W2MoSi6 (space group C2/m), +2.4% uniaxial strain along [001]
functional: PBE
strain energy: 8.556 meV per atom
uniaxial stress σ (positive in tension): 8.315 GPa

MgZnO2 (space group P3m1), +1.2% uniaxial strain along [0001]
functional: rigid-ion Morse (force field)
strain energy: 0.407 meV per atom
uniaxial stress σ (positive in tension): 0.961 GPa

hexagonal Ag₂CoCu (space group P-6m2), -0.5% (0001) biaxial strain
functional: EAM (force field)
strain energy: 0.531 meV per atom
avg. in-plane stress (+ = tension): -1.177 GPa

epsilon-CoSi, +1% (001) biaxial strain
functional: LDA
strain energy: 2.761 meV per atom
avg. in-plane stress (+ = tension): 4.285 GPa